Simulation summary

formula  symmetry  method  ΔEf [eV per atom]  experiment
GeNa2S4Zn  Pc  r2SCAN  -1.0  -
BiCsSb  C2/m  r²SCAN+rVV10  -0.4  -
AgClSb2Se3  P21/m  r²SCAN+rVV10  -0.4  -
ClGaSe  Pnnm  HSE06+D3  -1.0  -
ZrTi2Hg  P42/mmc  PBEsol  -0.2  -
C2K2O6Pb  R-3m  r2SCAN  -1.7  -
CLi2N2  R-3m  r2SCAN  -0.8  -
Ca3Sn12(BO3)10  P-1  r2SCAN  -2.2  -
CdHg2  P6/mmm  r2SCAN  0.0  -
antiperovskite CSm3Sn  -  r2SCAN  -0.7  -
CaCH  C2/m  r²SCAN+rVV10  -0.4  -
BaS4Ta2  Pmc21  r2SCAN  -1.6  -
α-Cs2MoO4  -  r²SCAN+rVV10  -2.3  formation enthalpy -1514.6 kJ/mol (rhombic, 298 K)
KLi5Se3  P3m1  r²SCAN+rVV10  -1.3  -
Bi2Li3Pt2  P-4m2  r²SCAN+rVV10  -0.5  -
GeMg2O4  Imma  HSE06  -2.4  -